CdSe [Fm-3m] (-1% biaxial strain in the (001) plane) was studied in HSE, where its strain energy per atom equals 1.924 meV per atom and its half-trace of the in-plane stress tensor (compression negative) equals -1.377 GPa.
Within bond-order (force field), rhombohedral Cd2SeTe [R3m, rhombohedral] (+2% uniaxial strain along [0001], other dimensions held) is found to have a strain energy per atom of 2.732 meV per atom and a uniaxial stress (tension positive) of 1.385 GPa.